When monoclinic NH$_4$AsO$_2$ in P2$_1$/c, #14 is calculated with r2SCAN and r2SCAN+rVV10, the highest polar LO phonon frequency is 3230 1/cm. We ran r2SCAN+U and HSE06 on trigonal GdCrTeO$_6$ in P-31c, #163 and found that its highest polar LO phonon frequency is 744 1/cm.